Calculated properties

| crystal | symmetry | system | theory | remark | result |
|---|---|---|---|---|---|
| hexagonal SnTi3 | - | - | DFT (PBEsol) | - | volume per atom 17.4 A^3/atom |
| intermetallic Zr2AgAl | #25 | - | DFT-LDA | - | E_form -0.28 eV atom⁻¹ |
| intermetallic ZrPdIn | #194 | - | HSE06 hybrid DFT | - | D(E) averaged from about 0.2 eV below to about 0.2 eV above EF 0.464 states/eV per atom; Hill-averaged shear modulus GH 40.71 GPa; modulus of elasticity (Hill average) 110.2 GPa; ν (Hill average) 0.353; isotropic aggregate VP 4.421 km s⁻¹; shear sound speed (polycrystalline) 2.109 km s⁻¹ |
| MgPtSn | F-43m | - | PBEsol+SOC | - | D(E) averaged from about 0.2 eV below to about 0.2 eV above EF 0.436 states/eV per atom; average vF 9.123 10⁵ m/s; Hill-averaged shear modulus GH 35.02 GPa; modulus of elasticity (Hill average) 94.29 GPa; stiffness matrix element C11 146.4 GPa; stiffness matrix element C12 79.87 GPa |
| SnCl3Br | #31 | pressure: 1.5 GPa | PET-OMat-S+D3(BJ) (machine-learned potential) | - | volume per atom 28.9 A^3/atom |
| RbCsTeSe | #156 | - | HSE06 hybrid DFT | - | E_form -1.02 eV atom⁻¹ |
| YBaSe2F | #123 | - | r2SCAN meta-GGA | - | lattice constant a 5.584 Å; cell length c 4.356 Å; calculated density 4.928 g/cm^3; mean NN distance 2.696 Å |
| Rb4SnGe3Sb2Bi2 | #8 | - | HSE06 hybrid DFT | doubtful: the gap is so narrow that the bands may be inverted | electron band mass 0.10 mₑ |